Calculated properties

When the etch step (*O)3SiF + H2O(g) → (*O)2SiF(OH) + *OH (H2O breaking the Si-O back bond) on α-cristobalite SiO2(101) with 4.9 F per nm² (1.63 nm² cell) is calculated with r2SCAN+rVV10, the length of the new Si-O bond in the product is 1.63 Å and the length of the new O-H bond in the product is 0.97 Å.
We ran r2SCAN+rVV10 on the etch step (*Ge)(*Si)(*SiH)SiH + H2O2(g) → (*Ge)(*Si)SiH(OH) + *SiH(OH) (H2O2 breaking the Si-Si dimer bond; Ge in place of one of the site's Si neighbours) on Si(100)-(2×1) surface with every surface dimer terminated by one H per atom (1.18 nm^2 surface supercell) and found that its length of the new Si-O bond in the product (shorter of two) is 1.63 Å and its length of the new Si-O bond in the product (longer of two) is 1.68 Å.